At the PBEsol on HSE06 geometries level, the model's 6 Al atoms bonded to three O and one C in the amorphous Al2O3 in a stack of Al2O3 on 4H-SiC(0001) (remark: atoms' shifts narrowly missed their lab check; one small model of the interface; the frozen core made Al's shifts 12% off in test molecules) shows a mean initial-state Al 2p binding energy shift relative to the average in the amorphous Al₂O₃ interior of 0.18 eV, a minimum Al 2p binding energy shift without final-state screening, measured from the average line inside the amorphous Al₂O₃ of -0.25 eV and a max initial-state ΔE_B(Al 2p) relative to the average E_B inside the amorphous Al₂O₃ of 0.61 eV.